Crystal & Space group & Case & Method & Result \\
\hline
Al2SnO4 & Ama2 & (211) surface & r2SCAN & surface formation energy 1.19 J/m² \\
hexagonal SmZn$_3$P$_3$ & P6$_3$/mmc & - & r2SCAN & r2SCAN electronic dielectric constant 12.44 \\
CaAl2S4 & P-3m1 & - & r²SCAN+rVV10 & density 2.38 g cm⁻³; decomposition energy (negative if stable) 116 meV/atom; crystal binding energy relative to isolated atoms 4.67 eV per atom \\
BaCa2Zn & P4mm & - & r2SCAN & magnetic moment 0.00 μB per atom \\
RbGaO2 & Pbca & - & r2SCAN & modulus of elasticity in shear 33 GPa; Young's modulus (Y) 85 GPa \\
tetragonal Pb$_{20}$O$_{19}$ & P$\bar{4}$ & no spin & r2SCAN & V/N 21.4 Å^3/atom \\
Sc3PN & Cmcm & - & r2SCAN & density 3.79 g cm⁻³; decomposition energy (negative if stable) 49 meV/atom; crystal binding energy relative to isolated atoms 5.60 eV per atom; electronic density of states at the Fermi level N(E$_F$) 0.60 per eV per atom \\
monoclinic La$_2$MgNbO$_6$ & P2$_1$/c & - & r2SCAN & density 6.35 g cm⁻³; decomposition energy (negative if stable) 32 meV/atom; crystal binding energy relative to isolated atoms 6.64 eV per atom \\
triclinic HfTe$_7$S$_8$O$_{32}$ & P1 & - & HSE06 & formation energy per atom -1.14 eV per atom \\
hexagonal WNiP$_2$ & P6$_3$/mmc & - & r2SCAN & magnetic moment 0.00 μB per atom \\
Y8C3O2 & C2/m & - & r²SCAN+rVV10 & density 5.08 g cm⁻³; decomposition energy (negative if stable) 35 meV/atom; crystal binding energy relative to isolated atoms 6.19 eV per atom; electronic density of states at the Fermi level N(E$_F$) 0.47 per eV per atom \\
cubic Ti$_3$AuO & Pm$\bar{3}$m & - & r2SCAN & density 8.51 g cm⁻³; decomposition energy (negative if stable) -37 meV/atom; crystal binding energy relative to isolated atoms 5.46 eV per atom; electronic density of states at the Fermi level N(E$_F$) 0.65 per eV per atom \\
orthorhombic Sc$_2$PtSi & Amm2 & (001)-oriented surface & r2SCAN & r2SCAN energy change on adsorption of H$_2$S without dissociation -0.62 eV \\
SiSe & Cmc21 & - & HSE06 & computed band gap 1.27 eV \\
MgInAlTe4 & I-4 & - & r²SCAN+rVV10 & V/N 33.6 Å^3/atom \\
orthorhombic Sc$_2$TaC$_3$ & Immm & - & r2SCAN & bulk modulus K 214 GPa \\